Computed values

[r²SCAN] SrCuScSe3 (Cmcm): average atomic basin volume of strontium from Bader analysis = 19.1 Å3, average atomic basin volume of copper from Bader analysis = 13.7 Å3, average atomic basin volume of scandium from Bader analysis = 10.8 Å3, average atomic basin volume of selenium from Bader analysis = 30.9 Å3
[r2SCAN+rVV10] AsTe2 (P-3m1, no. 164): absorptive part of the interband relative permittivity at 0.5 eV = 106, absorptive part of the interband relative permittivity at 0.75 eV = 100, absorptive part of the interband relative permittivity at 1 eV = 38, absorptive part of the interband relative permittivity at 1.25 eV = 29, absorptive part of the interband relative permittivity at 1.5 eV = 25, absorptive part of the interband relative permittivity at 2 eV = 12
[r2SCAN+rVV10] CsK3Tl2Br6 (cesium potassium thallium bromide) (C2/m, no. 12): hole effective mass m_h* at 22° to the [10−1] axis = 1.3 m_e, hole effective mass m_h* at 19° to the [101] axis = 3.4 m_e, b-axis hole mass m_h,b = 3.8 m_e
[r2SCAN+rVV10] P2TeS6 (R3, no. 146): average atomic basin volume of phosphorus from Bader analysis = 10.9 Å3, average atomic basin volume of tellurium from Bader analysis = 20.6 Å3, average atomic basin volume of sulfur from Bader analysis = 28.4 Å3
[r²SCAN] CaSi2B2O8 (P-1, no. 2): average atomic basin volume of calcium from Bader analysis = 11.3 Å3, average atomic basin volume of silicon from Bader analysis = 2.5 Å3, average atomic basin volume of boron from Bader analysis = 1.2 Å3, average atomic basin volume of oxygen from Bader analysis = 11.2 Å3
[r²SCAN] Fe3B4 (Immm): shortest B–B bond length = 1.72 Å, shortest Fe–B bond length = 2.07 Å
[r2SCAN+rVV10] C2H2ClN3 (Pca2_1, no. 29): number of 2p electrons per carbon atom in filled states = 2.3, mean energy of the filled carbon 2p states measured from the valence band edge = -4.92 eV, number of 1s electrons per hydrogen atom in filled states = 0.6, mean energy of the filled hydrogen 1s states measured from the valence band edge = -7.03 eV, number of 2p electrons per nitrogen atom in filled states = 3.5, mean energy of the filled nitrogen 2p states measured from the valence band edge = -4.05 eV
[r2SCAN+SOC] SrSn2F11 (strontium tin fluoride) (Cmmm, no. 65): magnetic anisotropy constant K = 0.027 MJ/m³, magnetic anisotropy ΔE = 0.042 meV per magnetic atom
[r²SCAN] Mo2Rh5Ir (Amm2): volume-normalized absorption cross section of a small nanosphere in water (400–700 nm) = 5.3 μm²/μm³, volume-normalized absorption cross section of a small nanosphere in water (700–1350 nm) = 2.5 μm²/μm³
[HSE] Rh2Pt2Zn (C2/m): calculated band gap = 0.0 eV
[r²SCAN] Ca2La5Y (I4/mmm): elastic stiffness constant C11 = 24.8 GPa, elastic stiffness constant C12 = 25.4 GPa, elastic stiffness constant C13 = 19.4 GPa, elastic stiffness constant C33 = 35.8 GPa, elastic stiffness constant C44 = 18.8 GPa, elastic stiffness constant C66 = 19.7 GPa
[r²SCAN] Ba-Pd-Ag compound BaPdAg2 (Cmcm, no. 63): average atomic basin volume of barium from Bader analysis = 27.8 Å3, average atomic basin volume of palladium from Bader analysis = 21.9 Å3, average atomic basin volume of silver from Bader analysis = 24.9 Å3